the Mo(N(CH3)2)3(SiH3) + SiH3N(CH3)2 product channel of the gas-phase Mo(N(CH3)2)4 + Si2H6 reaction was studied in transition-state theory with Eckart tunneling on PW6B95-D3(BJ)//ωB97X-D3(BJ) (remark: not checked against measurements; needs a change of spin, so may be far slower; another path may be far faster), where its log10 of the singlet-channel high-pressure limiting rate coefficient in cm³ molecule⁻¹ s⁻¹ at 100 °C equals -23.8, its log10 of the singlet-channel high-pressure limiting rate coefficient in cm³ molecule⁻¹ s⁻¹ at 200 °C equals -22.1, its log10 of the singlet-channel high-pressure limiting rate coefficient in cm³ molecule⁻¹ s⁻¹ at 300 °C equals -21.0 and its log10 of the singlet-channel high-pressure limiting rate coefficient in cm³ molecule⁻¹ s⁻¹ at 400 °C equals -20.1.
the gas-phase abstraction Rh(EtCp)(CO)2 + H → Rh(cyclo[C(CHCH3)CHCHCHCH])(CO)2 + H2 was studied in transition-state theory with Eckart tunneling on PW6B95-D3(BJ)//ωB97X-D3(BJ) (remark: not checked against measurements), where its decadic logarithm of the reaction rate constant in cm³ per molecule per second at 100 °C in the high-pressure limit equals -12.7, its decadic logarithm of the reaction rate constant in cm³ per molecule per second at 200 °C in the high-pressure limit equals -12.4, its decadic logarithm of the reaction rate constant in cm³ per molecule per second at 300 °C in the high-pressure limit equals -12.1 and its decadic logarithm of the reaction rate constant in cm³ per molecule per second at 400 °C in the high-pressure limit equals -11.8.